Calculated properties

We ran rev-vdW-DF2 on ordered Mg0.5Cd0.25Zn0.25O [I-42m, #121] (+1.6% biaxial strain in the (001) plane) and found that its calculated band gap is 1.4 eV. When ordered Ba0.5Sr0.5NbO3 [Fm-3m, #225] (at 5 GPa) is calculated with HSE06, the lowest optical phonon at the zone centre (negative if imaginary) is 99.16 cm⁻¹. We ran PBEsol on BaLa [P-6m2] (on the lattice of BaSr) and found that its mean distance to the nearest neighbour is 4.244 Å and its mean distance from the La site to its 12 nearest neighbours is 4.265 Å. We ran r2SCAN on GaLa4PS2 [P2/m, #10] and found that its volume is 28 Å³/atom.